First-principles data

Formula, Symmetry, System, Functional, Remark, Result
α-cristobalite SiO2(101) with a single-silanol density of 4.9 nm⁻², -, "reaction La-O-H* + ZnEt2 → La-O-ZnEt* + C2H6 (next cycle's ligand exchange; following O-H* + LaCp3 → O-La(C5H5)2* + CpH and then O-La(C5H5)2* + H2O → O-La(C5H5)(OH)* + CpH and then O-La(C5H5)(OH)* + H2O → O-La(OH)2* + CpH; the grafted La is bonded to two O and two OH of the surface), calculated in a cell of 1.63 square nanometers", r2SCAN+rVV10, the starting surface has a lower form, slab HOMO energy vs. vacuum before reaction -7.07 eV; position of the initial slab's lowest empty electronic state relative to E_vac -1.37 eV; Δμ_z per cell at the TS relative to the surface before reaction (z along the outward normal) 0.14 e Å
alpha-alumina, -, "substitutional vanadium impurity at the Al site, charge 0, spin 1, about C3 symmetry, nucleus: Al with 6 O at 1.85 to 1.99 Å, 2.69 Å from the atom with the most spin", HSE06, -, e²qQ/h of ²⁷Al 2.79 MHz; quadrupolar asymmetry parameter η_Q 0.00; net spin within the atom's Voronoi cell 0.001 electrons
a shorted capacitor of polar (Pca21) Hf0.5Zr0.5O2 (001) between Ti-ended TiN(111) electrodes, -, "8 cation planes thick, ordered alloy, rock-salt TiN strained to fit the film, abrupt single-domain model, polarization counted from cubic fluorite, with Hf in place of all the outermost cations at its top interface, at the bottom electrode", RPBE on r2SCAN+rVV10 geometries, the same calculation in r2SCAN+rVV10 missed its lab check; includes any change in the interface's bonding, ferroelectric modulation of the electron barrier height (polarisation away from minus towards the electrode) 0.47 eV
gallium nitride (GaN), -, "Mn_Ga-Sc_Ga associate, charge -1, spin 5/2, about Cs symmetry, nucleus: Ga with 4 N at 1.90 to 1.96 Å, 3.19 Å from the atom with the most spin, mean of 2 alike", HSE06, the isotropic part lacks core polarization, principal value of A(⁶⁹Ga) closest to zero 7.84 MHz; middle principal value of A(⁶⁹Ga) by magnitude 8.69 MHz; principal value of A(⁶⁹Ga) with the greatest magnitude 9.97 MHz
magnesium oxide (MgO), -, "C_O defect, spin magnetic moments of 0 and 1 μB in charge states +6 and +5, respectively", HISS, "it has rearranged away from the named sites; one charge is never the lowest (negative U); an unsure charge correction; such barriers missed their lab check, and real ones can be far lower", "Marcus-theory energy barrier to electron capture, initial charge +6 2.31 eV; classical hole-capture energy barrier from the crossing of the configuration-coordinate curves, initial charge +5 0.40 eV; hole capture barrier from Marcus theory (initial charge state +5) 0.35 eV"
BHI2 adsorbed on Mo(111), -, -, optB88-vdW//rev-vdW-DF2, "the same calculation in rev-vdW-DF2 missed its lab check; some starts fell apart, so it may be short-lived", "ΔE_ads (negative for stable adsorption) -1.24 eV; energy of formation from HI(g), BH3(g) and H2(g) -2.50 eV"
bare (100)-oriented TiN surface, -, "one impact of a neutral 25 eV O atom, impinging along the normal, 0.1 Å from the highest Ti atom, its line 0.10 Å from an Ti 0.2 Å down and 0.10 Å from an N 2.2 Å down, 0 K slab, depth counted downward from the host's highest atom, negative above it", r2SCAN molecular dynamics, "the pseudopotentials make the closest collision's repulsion too high; one trajectory, not a mean", ΔE_pot(t = 23.7 fs) 3.98 eV; ΔE_pot(t = 65.3 fs) 7.72 eV; ΔE_pot(t = 148.9 fs) 6.20 eV
"ZnO, layered hexagonal, buckling suppressed by constraint, Mn dopant on 4.17% of cation sites", -, "zero stress, one Zn46Mn2O48 special quasirandom structure (SQS)", PBEsol, "not checked against measurements; a structure has almost no gap, so the k-mesh may be too coarse", E − E_wz 115.8 meV per formula unit
rutile GeO2, P42/mnm, "As on Ge's site, charge 0, spin 1/2, about D2h symmetry, nucleus: O with 2 Ge at 1.87 to 1.91 Å and 1 As at 1.93 Å, 1.93 Å from the atom with the most spin, mean of 4 alike", PBEsol on HSE06 geometries, this charge is never the stable one, "a_iso(¹⁷O) -91.8 MHz; axial component of the ¹⁷O hyperfine tensor, (A∥ − A_iso)/2 -12.0 MHz; ¹⁷O quadrupolar coupling constant C_Q 8.15 MHz; net spin within the atom's Voronoi cell 0.080 electrons"
non-crystalline In–Ga–Zn oxide with [In]:[Ga]:[Zn] = 1:4:1, -, "Ga atom (bonded to 5 O; to 6 O without the defect; 2.30 Å from the defect) at an O vacancy (charge 0; the missing O was bonded to 1 In, 2 Ga and 1 Zn; nearest metals Ga at 1.5 Å, Zn at 1.7 Å, Ga at 2.3 Å, In at 2.3 Å and Ga at 3.5 Å)", LAK on r2SCAN geometries, such values missed their lab check; a learned potential made the glass, ⁷¹Ga NMR quadrupolar coupling parameter C_Q 18.8 MHz
the reaction SiH3Cl* → SiH3* + Cl* on Si-terminated TaSi2(10-12) precovered with 7.9 CH3O per nm², -, 1.53 nm² cell, harmonic transition-state theory on optB88-vdW//rev-vdW-DF2, "the same calculation in rev-vdW-DF2 missed its lab check on clean surfaces' barriers; the layer has a lower arrangement that the search missed; the surface itself rearranges; the search may have missed a lower arrangement of the layer; may include a further rebuilding of the surface; any barrier to entering the layer is left out; no saddle, and the path may rise further", "log10 γ (reaction probability per gas-phase collision with the surface, no blocking by the layer, 300 °C) -5.1"
uncoated rutile-phase TiO2(110), -, "ordered monolayer of the alcohol C8H18O (R-OH → RO* + H*, R = octyl, H* on a surface anion), 5.23 molecules per square nanometre, with 2 in the computational cell", rev-vdW-DF2, "this kind of calculation missed its lab check; sensitive to the slab's thickness; protons moved, so the layer isn't quite the equation's product", "coating thickness t (highest atom of the surface before coating to highest atom of the monolayer, H ignored) 10.6 Å"
hafnon (hafnium silicate), -, "Al_Si-Ti_Hf associate, charge +1, spin 1, about C1 symmetry, nucleus: Al with 4 O at 1.69 to 1.80 Å, part of the defect, 1.8 Å from the atom with the most spin", HSE06, the isotropic part lacks core polarization, a_iso(²⁷Al) -21.3 MHz; b(²⁷Al) = (A_∥ − A_iso)/2 0.72 MHz
B on Si's site with added H near the interface of pseudomorphic Si0.75Ge0.25 on Si(001), -, "3.4 Å deep in Si, measured from interface 1", TASK, one site in one model; shallow levels aren't counted, thermodynamically stable charge state for all Fermi levels in the Si0.75Ge0.25 gap 0.00 e
SiO2 on the polar faces of GaN, -, "O vacancy with added F (charge +1; 1.0 Å into the amorphous SiO2 from the interface at the Ga face (0001) of GaN; nearest its centre are F at 0.0 Å, Si at 1.7 Å and Ga at 2.1 Å) in a stack", PBEsol on HSE06 geometries, atoms' shifts narrowly missed their lab check; one small model of the interface, defect-induced initial-state Si 2p core-level shift for one atom 1.7 Å from the defect center 1.12 eV; defect-induced initial-state Ga 2p core-level shift for one atom 2.1 Å from the defect center 0.84 eV; defect-induced initial-state O 1s core-level shift for one atom 2.5 Å from the defect center 0.60 eV; average initial-state O 1s BE shift due to the defect for 2 atoms 2.6 Å from its center 0.83 eV; defect-induced initial-state N 1s core-level shift for one atom 2.8 Å from the defect center 1.16 eV; defect-induced initial-state N 1s core-level shift for one atom 3.0 Å from the defect center 0.52 eV
reaction Ir(MeCp)* + O* → Ir(cyclo[C(CH2)CHCHCHCH])* + OH* on Ir(211), -, -, harmonic transition-state theory on RPBE//rev-vdW-DF2, "an adsorbate's ring lies on the surface, and has nearly left its metal", base-10 logarithm of the per-site reverse rate constant in s⁻¹ at 300 °C and unit coverages 2.0